Computed values

NaCsPH in P3m1, P = 1 GPa
functional: r2SCAN+D4
calculated energy band gap: 1.69 eV